Calculated properties

Crystal & Case & Functional & Remark & Harmonic vibrational frequency [cm⁻¹] & Harmonic band position after H → D exchange [cm⁻¹] \\
\hline
alpha-cristobalite SiO₂ (101) surface carrying 4.9 × 10¹⁴ single silanols/cm² & band of the O-H stretch of hydrogen-bonded OH bonded to Hf and Si (one mode per cell) at the reacting site before the step O-HfCl3* + H2 → O-HfHCl2* + HCl (earlier: HfCl4 binds at O-H and loses Cl as HCl), A_cell = 1.6 nm² & r2SCAN+rVV10 & such values missed their lab check in r2SCAN+rVV10 & 3537 & 2576 \\